{"compound": "Mg3Sn", "system": "(0001) surface slab, about 13 Å thick", "method": "PW91", "density of states N(E) averaged over approximately E_F ± 0.2 eV [states/eV per atom]": 0.404}
{"compound": "WMo", "system": "(001) film, about 9 Å thick ({110} on the underlying cubic axes), with Ta for the outermost Mo", "method": "DFT-PBEsol", "density of states N(E) averaged over approximately E_F ± 0.2 eV [states/eV per atom]": 0.737}
{"compound": "V2RuCoSi2", "space_group": "Pmn21", "system": "(100) surface, 5.5 Å film", "method": "DFT-r2SCAN", "density of states N(E) averaged over approximately E_F ± 0.2 eV [states/eV per atom]": 0.989}
{"compound": "orthorhombic distrontium cuprate(001)", "space_group": "Immm, #71", "system": "12.7 Å film", "method": "DFT-r2SCAN", "remark": "doubtful", "density of states N(E) averaged over approximately E_F ± 0.2 eV [states/eV per atom]": 0.113}
{"compound": "tetragonal TiVO4", "space_group": "I-4m2, #119", "method": "DFT-PBE", "density of states N(E) averaged over approximately E_F ± 0.2 eV [states/eV per atom]": 0.549, "electron spin polarization in an energy window around E_F [%]": 95.44, "largest local spin magnetic moment μ_spin [μB]": 0.977}
{"compound": "PdTeSe", "space_group": "P3m1", "system": "(11-20) surface, 9.8 Å film", "method": "DFT-PBEsol", "density of states N(E) averaged over approximately E_F ± 0.2 eV [states/eV per atom]": 0.324}
{"compound": "RePtS2Te2", "space_group": "Imm2", "system": "(110) surface, 15.3 Å film", "method": "DFT-PBEsol", "density of states N(E) averaged over approximately E_F ± 0.2 eV [states/eV per atom]": 0.411}
{"compound": "monoclinic VMoNi4(110)", "space_group": "C2/m, #12", "system": "7.4 Å film", "method": "DFT-r2SCAN", "density of states N(E) averaged over approximately E_F ± 0.2 eV [states/eV per atom]": 0.999}
{"compound": "orthorhombic Mo3WSi8(010)", "space_group": "Immm, #71", "system": "7.9 Å film", "method": "rSCAN", "density of states N(E) averaged over approximately E_F ± 0.2 eV [states/eV per atom]": 0.376}
{"compound": "orthorhombic TaW2(001)", "space_group": "Fmmm, #69", "system": "6.7 Å film", "method": "DFT-PBE", "density of states N(E) averaged over approximately E_F ± 0.2 eV [states/eV per atom]": 0.957}
{"compound": "Ni2GeSi", "space_group": "P21/m", "system": "(010) surface, 6.8 Å film", "method": "PW91", "density of states N(E) averaged over approximately E_F ± 0.2 eV [states/eV per atom]": 0.450}
{"compound": "CoNi2Si6", "space_group": "I4/mmm", "system": "(100) surface, 3.8 Å film", "method": "DFT-PBEsol", "density of states N(E) averaged over approximately E_F ± 0.2 eV [states/eV per atom]": 0.420}